Computed values

DFT (PBEsol) predicts that neutral Si_{Ge} (site 1 of 2) in Si2CGe (space group R3m) (32-atom cell, from the pure elements) has a formation energy E_f of -0.25 eV.